[HSE06 on r2SCAN geometries] amorphous InGaZnO4 of low density (4.75 g/cm³), Zn atom (bonded to 3 O; 2.56 Å from the defect) at an O vacancy (charge +2; the missing O was bonded to 2 In and 1 Zn; nearest metals In at 2.5 Å, Zn at 2.6 Å, In at 2.7 Å, Ga at 3.3 Å and Ga at 3.6 Å) (remark: such values missed their lab check; a learned potential made the glass; the structure isn't a minimum in HSE06; includes a lasting rearrangement of the glass): ⁶⁷Zn quadrupolar coupling constant C_Q = -55.5 MHz